| Crystal | Space group | Method | Result |
|---|---|---|---|
| TiAl2Si | I4/mmm, no. 139 | r2SCAN meta-GGA | average surface energy of the equilibrium crystal shape 1.34 J/m^2; equilibrium crystal shape (ECS) flatness 1; elongation of the Wulff shape 1.07; sphericity of the Wulff shape 0.91; energy of formation for a particle 5 nanometres in size -0.245 eV/atom |
| Ba4Th3O10 | Pbca | r2SCAN meta-GGA | average surface energy of the equilibrium crystal shape 0.73 J/m^2; Wulff area fraction of the main facet family 41 %; equilibrium crystal shape (ECS) flatness 1.3; elongation of the Wulff shape 1.02; sphericity of the Wulff shape 0.85; energy of formation for a particle 5 nanometres in size -3.401 eV/atom |
| RuIr2 | P-3m1, no. 164 | r2SCAN meta-GGA | average surface energy of the equilibrium crystal shape 2.61 J/m^2; equilibrium crystal shape (ECS) flatness 1.16; elongation of the Wulff shape 1; energy of formation for a particle 5 nanometres in size 0.282 eV/atom |
| La10Ru7Rh3Si10 | P-4m2, no. 115 | r2SCAN meta-GGA | average surface energy of the equilibrium crystal shape 0.81 J/m^2; Wulff area fraction of the main facet family 60 %; equilibrium crystal shape (ECS) flatness 2.96; elongation of the Wulff shape 1; sphericity of the Wulff shape 0.74; energy of formation for a particle 5 nanometres in size -0.728 eV/atom |
| NaO2 | Pnnm | r2SCAN+rVV10 | average surface energy of the equilibrium crystal shape 0.34 J/m^2; Wulff area fraction of the main facet family 71 %; equilibrium crystal shape (ECS) flatness 1.3; elongation of the Wulff shape 1.25; energy of formation for a particle 5 nanometres in size -0.855 eV/atom |
| ilmenite-type sodium niobate | - | r2SCAN meta-GGA | average surface energy of the equilibrium crystal shape 0.64 J/m^2; Wulff area fraction of the main facet family 35 %; equilibrium crystal shape (ECS) flatness 1.73; elongation of the Wulff shape 1; sphericity of the Wulff shape 0.88; energy of formation for a particle 5 nanometres in size -2.671 eV/atom |
| pyrochlore dysprosium titanate | - | r2SCAN meta-GGA | average surface energy of the equilibrium crystal shape 1.24 J/m^2; equilibrium crystal shape (ECS) flatness 1; elongation of the Wulff shape 1; sphericity of the Wulff shape 0.93; energy of formation for a particle 5 nanometres in size -3.549 eV/atom |
| BaLa2NiO5 | P-421m | r2SCAN+U | average surface energy of the equilibrium crystal shape 0.40 J/m^2; Wulff area fraction of the main facet family 69 %; equilibrium crystal shape (ECS) flatness 4.19; elongation of the Wulff shape 1; sphericity of the Wulff shape 0.64; energy of formation for a particle 5 nanometres in size -2.898 eV/atom |
| CdIn6SnP8 | F-43m, no. 216 | r2SCAN+rVV10 | average surface energy of the equilibrium crystal shape 0.82 J/m^2; Wulff area fraction of the main facet family 91 %; equilibrium crystal shape (ECS) flatness 1; elongation of the Wulff shape 1; sphericity of the Wulff shape 0.92; energy of formation for a particle 5 nanometres in size -0.110 eV/atom |
| KVN2 | C2/c, no. 15 | r2SCAN meta-GGA | average surface energy of the equilibrium crystal shape 0.50 J/m^2; Wulff area fraction of the main facet family 68 %; equilibrium crystal shape (ECS) flatness 4.88; elongation of the Wulff shape 1.21; sphericity of the Wulff shape 0.61; energy of formation for a particle 5 nanometres in size -0.824 eV/atom |
| λ-tantalum pentoxide | - | r2SCAN meta-GGA | average surface energy of the equilibrium crystal shape 0.90 J/m^2; Wulff area fraction of the main facet family 56 %; equilibrium crystal shape (ECS) flatness 1.12; elongation of the Wulff shape 1.55; sphericity of the Wulff shape 0.83; energy of formation for a particle 5 nanometres in size -2.969 eV/atom |
| Sc6Ta3C6S2Cl | P-3m1, no. 164 | r2SCAN meta-GGA | average surface energy of the equilibrium crystal shape 0.94 J/m^2; Wulff area fraction of the main facet family 63 %; equilibrium crystal shape (ECS) flatness 3.18; elongation of the Wulff shape 1; sphericity of the Wulff shape 0.71; energy of formation for a particle 5 nanometres in size -1.142 eV/atom |